Computed values

* amorphous As2Se3 network, reaction As-Se + NH3 → As-NH2 + H-Se of one molecule with one As-Se bond, one scissile bond of 2.46 Å selected for a low-lying transition state, with 3 Se around the target As and 2 As around the leaving Se, whose other bond is at 91° to it: transition-state theory on r²SCAN+rVV10 (remark: not checked against measurements; a learned potential made the glass; no tunnelling or back reaction) decadic logarithm of the kinetic prefactor in s⁻¹ with the zero-point vibrational term at 900 °C 12.1
* Ti-O bond scission in Ti(OSiH3)2(OH)-OSiH3 (Ti silicate cluster model) by H2O2 in water without O-O bond cleavage, explicit solvation by 3 further H2O, 1 mol dm⁻³ etchant, mechanism in which the metal first coordinates the new ligand: B3LYP-D4/C-PCM (remark: this method missed its lab check; the metal has fewer neighbors than in many solids, so may react far more easily than its film; the metal may hold too few waters; ωB97M-V's barriers on metals are below measured ones; forms with a further bridge, which can be much lower, were left out) Gibbs free energy increase at 25 °C between the two points that define the ωB97M-V barrier 54.1 kJ/mol
* In-Ga-O in the amorphous phase (In:Ga at. ratio 3:1), O atom (bonded to 3 In and 1 Ga; 3.03 Å from the defect) at an O vacancy holding two H (charge 0; as two H on metals; the missing O was bonded to 4 In; nearest metals In at 2.2 Å, In at 2.2 Å, In at 2.2 Å, In at 2.4 Å and In at 3.7 Å): LAK on r²SCAN geometries (remark: such values missed their lab check; a learned potential made the glass) ¹⁷O quadrupolar coupling constant C_Q -3.21 MHz
* CoCl on Co/Si-terminated CoSi(100) with 20.5 preadsorbed Co atoms/nm², simulation cell of 1.17 nm² in the surface plane: rev-vdW-DF2 (remark: this method missed its lab check on clean surfaces) ΔEf (vs. Co(s), HCl(g), H2(g)) -1.28 eV, E_ads − E_ads(clean surface), positive if weaker -0.45 eV
* clean (110) surface of molybdenum, band of the antisymmetric deformation of CH3 bonded to O (2 modes per cell) at the reacting site before the step OMe* → O* + CH3* (earlier: OMe is adsorbed alone), lateral cell size 1.1 nm²: rev-vdW-DF2 (remark: not checked against measurements) infrared band strength per cell for out-of-plane polarisation 0.0 km/mol
* zinc-blende BP, interstitial K atom (K_i): DFT-r2SCAN (remark: a lower state may be missing) N_unpaired (q = +1) 0.0, N_unpaired (q = 0) 1
* Mo on the Ti sublattice at the (113) twin in C54 TiSi2, 2.79 solute atoms per square nanometre, a-axis shortest, c-axis longest: DFT-r2SCAN (remark: the solute's site lies off the boundary plane) d_min(Mo-Si) 2.47 Å, net atomic charge of the Mo solute from Bader analysis 0.10 e, extra boundary-normal displacement of the grains compared with the clean boundary (positive = expansion) 0.00 Å
* ScCp3 adsorbed on Al/Sc-terminated Al3Sc(111) precovered with 6.9 CH3 per nm², 2.03 nm² cell: r²SCAN+rVV10//rev-vdW-DF2 (remark: the same calculation in rev-vdW-DF2 missed its lab check on clean surfaces; it binds differently on the clean surface) E_ads − E_ads(clean surface), positive if weaker 0.85 eV
* gaseous PtOF2, name: difluorooxoplatinum: binary-encounter-Bethe (BEB) theory on G0W0 levels//ωB97X-D3(BJ) (remark: not checked against measurements) maximum total ionisation cross section by electron impact 9.29 Å², electron ionization (EI) cross-section peak energy 101 eV
* aqueous HO2⁻ etch step that breaks the Si-N bond of the SiCN model cluster Si(CH3)3-NHSiH3 but not the etchant's O-O bond, 1 M etchant, +3 explicit H2O, direct reaction, no adduct formed: ωB97M-V/C-PCM//B3LYP-D4 (remark: this method missed its lab check; ωB97M-V's Si-N barriers are far below those from measured etch rates) Gibbs free energy of activation ΔG‡ at 25 °C for the greatest climb from the reactants or any previously reached minimum 84.3 kJ/mol, decadic logarithm of the Eyring–Polanyi rate per bond in s⁻¹ at 25 °C with etchant at 1 mol dm⁻³ -2.0
* tetragonal (P42/nmc) Hf0.5Zr0.5O2 with Sr on 3.12% of the cation sites and W on 3.12% of the cation sites, stress-free, one quasi-random Hf15Zr15SrWO64 cell: DFT-HSE06 (remark: not checked against measurements; the tetragonal cell is distorted, and is tetragonal only on average) orientationally averaged ε∞ 4.56
* the reaction Co(iPr-amd)2(g) + CH3CH2OH(g) → Co(s) + 2 HiPr-amd(g) + CH3CHO(g), HiPr-amd: N,N'-diisopropylacetamidine, iPr-amd: N,N'-diisopropylacetamidinate: ωB97M(2) with measured sublimation enthalpies (remark: the same calculation in ωB97M-V missed its lab check) enthalpy of reaction at 298 K -0.21 eV
* HfZrO4 (#7), W-Si pair (W_Hf–Si_Hf), polar orthorhombic phase, Hf and Zr in alternate (001) planes, charge 0, spin 1, about C1 symmetry, nucleus: O with 1 W at 1.97 Å and 2 Zr at 2.01 to 2.11 Å, 1.97 Å from the atom with the most spin: DFT-HSE06 p-orbital spin population in the atom's PAW sphere 0.018 electrons
* monoclinic HfO2(010) between Mo(110) electrodes with 5.6 more O per nm², O atom (bonded to 3 Hf at 2.06 to 2.17 Å and 1 Mg at 2.28 Å; bonded to the added Mg; 4.4 Å into the monoclinic HfO2(010) from the electrode's outer plane) at Mg on Hf's site (3.2 Å into the monoclinic HfO2(010) from the electrode's outer plane) in a stack: PBEsol ΔSCF on r²SCAN geometries (remark: atoms' shifts narrowly missed their lab check; one small model of the interface) O 1s binding energy shift with respect to the same atom without the defect -0.62 eV, contribution of initial-state effects to the oxygen 1s XPS shift compared with the same atom without the defect -0.69 eV, O 1s chemical shift due to final-state effects, relative to the same atom in the defect-free system 0.07 eV
* Ga-Zn-O in the amorphous phase (Ga:Zn at. ratio 1:1), Zn atom (bonded to 4 O; 2.22 Å from the defect) at interstitial H (charge +1; as a hydroxyl; nearest metals Zn at 2.2 Å, Ga at 2.3 Å, Zn at 2.4 Å, Zn at 2.6 Å and Ga at 2.6 Å): HSE06 on r²SCAN geometries (remark: such values missed their lab check; a learned potential made the glass; the sign means little, as η is near 1) ⁶⁷Zn quadrupole coupling constant (C_Q) 18.3 MHz
* cassiterite (SnO2), S-for-O substitution (S_O), charge +1, spin 1/2, about C2v symmetry, nucleus: O with 3 Sn at 2.06 to 2.08 Å, 2.98 Å from the atom with the most spin, mean of 4 alike: r²SCAN on HSE06 geometries (remark: this charge is never the stable one; in a test radical the isotropic part was over 25% off the all-electron value) ¹⁷O Fermi contact term -7.28 MHz, anisotropic ¹⁷O hyperfine coupling constant b (A∥ = a + 2b) -6.48 MHz
* gas-phase reaction SiHCl(NH2)2 + NH3 → SiH(NH2)3 + HCl: ωB97X-D3(BJ) entropy of the singlet transition state for step 1 of 2 relative to the separated reactants at 298 K and 1 bar -170.4 J/(mol K), change in zero-point energy from the free reactants to the transition state of step 1 of 2 on the singlet surface 12.9 kJ/mol
* monoclinic HfO2(001) on amorphous SiO2, O atom (bonded to 2 Si at 1.70 to 1.71 Å and 1 Hf at 2.43 Å; 1.6 Å from the defect's centre; 0.5 Å into the amorphous SiO2 from the interface) at an O vacancy (charge +2; 0.6 Å into the amorphous SiO2 from the interface) in a stack: DFT-HSE06 (remark: one small model of the interface; atoms move off their sites) q_IAO(O) in the ground state -0.88 e
* the gas-phase oxidative addition Ir(CH2CHCH2)(CO)3 + HI → IrH(CH2CHCH2)I(CO)3: PBE0-D3(BJ)//ωB97X-D3(BJ) (remark: the same calculation in ωB97M-V missed its lab check on transition metals' reaction enthalpies; the path may end in a higher isomer of the product) enthalpy of reaction at 298 K -64.0 kJ/mol
* Rh(CH2CHCH2)(CO)2 adsorbed on Al/Rh-terminated RhAl(110) precovered with 15.8 Rh per nm², 1.01 nm² cell: optB88-vdW//rev-vdW-DF2 (remark: the same calculation in rev-vdW-DF2 missed its lab check on clean surfaces; it may split as it lands) adsorption energy E_ads (negative = bound) -3.66 eV, E_ads − E_ads(clean surface), positive if weaker -0.77 eV
* a-InGaZnO (In:Ga:Zn = 4:2:3), hydroxyl's O at interstitial H (charge +1): r²SCAN with a full core hole (remark: such values missed their lab check; a learned potential made the glass; some sites aren't minima in HSE06; some sites include a lasting rearrangement of the glass) mean of 24 site-resolved O K-edge NEXAFS onsets (threshold of 0.25 Mb, spectra broadened by 1 eV and calibrated to the experimental peak of ZnO) 533.34 eV, min E_onset of the O K edge (24 sites, σ_abs = 0.25 Mb, broadening 1 eV, aligned to exp. ZnO peak) 532.55 eV, 24-site maximum of the O K-shell photoabsorption threshold Eth (0.25 Mb crossing, 1 eV smearing, calibrated to the experimental ZnO peak position) 533.95 eV, 1σ width of the distribution of O K-edge absorption onset energies over 24 sites 0.31 eV, onset energy of oxygen K-shell absorption (0.25 Mb crossing, 1 eV spectral broadening, calibrated with the measured ZnO peak, average of the 6 atoms with bonds to 2 In and 1 Zn) 533.28 eV, mean O K-edge absorption onset over the 4 sites bonded to 3 In (cross-section threshold 0.25 Mb, 1 eV broadening, calibrated to the measured ZnO peak) 533.28 eV
* a-InGaZnO (In:Ga:Zn = 1:3:6), O atom (bonded to 1 In and 3 Zn; 2.73 Å from the defect) at an O vacancy with one H 4.2 Å away (charge -1; as H on metal; the missing O was bonded to 1 Ga and 3 Zn; the metals nearest to the vacant site are Zn at 1.4 Å, Zn at 1.4 Å, Zn at 1.6 Å, Zn at 3.4 Å and Zn at 3.4 Å): LAK on r²SCAN geometries (remark: such values missed their lab check; a learned potential made the glass; metals trap two of the electrons, and in HSE06 such forms are almost never as stable as charge +1) ¹⁷O quadrupolar coupling constant C_Q 2.33 MHz
* missing oxygen atom with 2 added hydrogen atoms near the monolayer-WS2/amorphous-HfO2 interface, 1.1 angstroms inside the HfO2 (amorphous) from interface 1: r²SCAN+rVV10 (remark: one site in one model; the passivant doesn't stay bonded at the defect; the defect moves or rebonds away from this site; the same calculation in HSE06 missed its lab check) ε(+4/+2) − E_VBM (monolayer WS2) 1.33 eV
* single S adatom on clean InAs(110): r²SCAN+rVV10 (remark: this method missed its lab check on barriers) ΔE_hop, easy direction 0.821 eV, hopping diffusion barrier along the second easiest direction 1.208 eV
* bare CoSi2(111), ending in a Si-Co-Si trilayer, Cl atom (bonded to Si of the surface; one of 2 alike) of reacted PCl3 (split into P (on Co and Si), 2 × Cl (on Si) and Cl (on Co and Si)), coverage 0.91 per nm²: r²SCAN ΔSCF on r²SCAN+rVV10 geometries (remark: not checked against measurements; other products may be lower) Cl 2p3/2 binding energy shift relative to Cl bonded to P in gas-phase PCl3 (work function of the adsorbate-free surface added) -2.76 eV, Cl 2p3/2 BE shift, initial-state part (adsorbate-free surface WF added, reference: Cl bonded to P in gas-phase PCl3) -0.38 eV, Cl 2p3/2 BE shift due to final-state effects, referenced to Cl bound to P in PCl3 vapor (WF of the adsorbate-free surface added to the BE) -2.38 eV
* In-Ga-O in the amorphous phase (In:Ga at. ratio 2:1), O atom (neighbours Ga at 1.86 Å (which has 4 O), In at 2.10 Å (5 O), In at 2.14 Å (6 O)), defect-free quenched configuration #8: HSE06 ΔSCF on r²SCAN geometries (remark: not checked against measurements; a learned potential made the glass) core-electron binding energy shift ΔCEBE of O 1s from the O mean in the defect-free film -0.13 eV
* AlH(CH3)2 on the Al-terminated (110) surface of Al3Ta precovered with 5.7 I/nm², simulation cell of 1.4 nm² in the surface plane: RPBE//rev-vdW-DF2 (remark: the same calculation in rev-vdW-DF2 missed its lab check on clean surfaces; an adsorbed state may be short-lived; it binds differently on the clean surface) E_ads − E_ads(clean surface), positive if weaker 0.57 eV
* In-Ga-O in the amorphous phase (In:Ga at. ratio 1:1), O atom (bonded to 4 In; to 3 In without the defect; 3.02 Å from the defect) at an O vacancy with one H 3.2 Å away (charge -1; as H on metal; the missing O was bonded to 3 In and 1 Ga; the metals nearest to the vacant site are Ga at 1.7 Å, In at 1.8 Å, In at 2.5 Å, Ga at 3.6 Å and Ga at 3.7 Å): DFT-r2SCAN (remark: not checked against measurements; a learned potential made the glass; metals trap two of the electrons, and in HSE06 such forms are almost never as stable as charge +1; without the cell's charged background, about 0.2 eV higher per unit of positive charge; with the core hole its sign may differ) initial-state contribution to the O 1s binding energy shift from the average over O atoms in the defect-free film -0.20 eV, initial-state O 1s core-level binding energy shift relative to the same atom in the defect-free structure 0.31 eV
* baddeleyite (ZrO2), Ti-N pair (Ti_Zr–N_O), charge 0, spin 1/2, on the O site with 3 Zr at a mean 2.09 Å, about C1 symmetry, nucleus: Zr with 6 O at 2.03 to 2.28 Å and 1 N at 2.24 Å, 2.24 Å from the atom with the most spin: PBEsol on HSE06 geometries (remark: hardly checked against measurements for such a metal; this charge is never the stable one; the isotropic part is numerically unsure by about 3 MHz; the isotropic part lacks core polarization) isotropic hyperfine parameter a for zirconium-91 6.34 MHz
* a-Al2O3 (7.2 OH/nm²), band of the O-H stretch of OH bonded to two Al (the lower in wavenumber of 2 such; one mode per cell), lateral cell size 1.1 nm²: rev-vdW-DF2 (remark: not checked against measurements; one small patch, and a learned potential made the glass) infrared band strength per cell for out-of-plane polarisation 38 km/mol
* single Cu_Ti substitution 0.2 Å below the (100) surface of TiN: BEEF-vdW on rescaled rev-vdW-DF2 geometries (remark: the same calculation in rev-vdW-DF2 missed its lab check on pure metals) formation energy of substitutional Cu on the Ti site (referenced to the elemental solids) 4.05 eV, energy of segregation from the corresponding site 4.2 Å deep to this site (negative if favorable) -0.46 eV
* otherwise H-covered Si(111), band of the Si-H stretch of SiH bonded to three Si (one mode per cell) beside the reacting site before the step SiH2Cl2(g) → SiH2Cl* + Cl* (at two neighbouring top atoms (bare Si and bare Si)), 1.2 nm² cell: rev-vdW-DF2 (remark: not checked against measurements) infrared band strength per cell for out-of-plane polarisation 13 km/mol